First-principles data

DD-r2SCAN run on IGZO (#10), N_O-Li_Zn complex, ordered cation distribution, stable (not metastable) configuration for each charge state (remark: the pair may not be bound; not checked against measurements) finished: lowest principal value of the elastic dipole (positive if it expands the crystal) (charge -2, Fermi level at the valence band top) = -7.4 eV, middle principal value of the elastic dipole (positive if it expands the crystal) (charge -2, Fermi level at the valence band top) = 0.4 eV, highest principal value of the elastic dipole (positive if it expands the crystal) (charge -2, Fermi level at the valence band top) = 4.3 eV
r2SCAN+rVV10//rev-vdW-DF2 run on O-precovered Mo(110) (10.7 O per nm²) with adsorbed SiH4, slab area 1.12 × 10⁻¹⁴ cm² per cell (remark: the same calculation in rev-vdW-DF2 missed its lab check on clean surfaces; an adsorbed state may be short-lived; it may split as it lands; the layer has a lower arrangement that the search missed) finished: adsorption energy (negative if bound) = -0.79 eV